Computed values

rVV10 predicts that ZrWPtS6 (zirconium tungsten platinum sulfide) (space group #156) has a ΔE_f of -0.87 eV atom⁻¹.